Calculated properties

## clean (001)-oriented monoclinic HfO2 surface, surface Hf atom (bonded to 5 O and H, and to C of the adsorbate; 0.8 Å below the adsorbate-free surface's top heavy atom) beside intact adsorbed GaMe3, coverage 0.95 per nm²
PBEsol ΔSCF on r²SCAN+rVV10 geometries results
remark: its lab check passed, but had no case like this; the surface is metastable, as it has a lower form; its calibration, in a metal, may not carry over; less sure for a transition metal in a compound
Hf 4f7/2 core-level binding energy (CLBE, from the surface's pre-adsorption vacuum level, aligned to one measured peak): 21.78 eV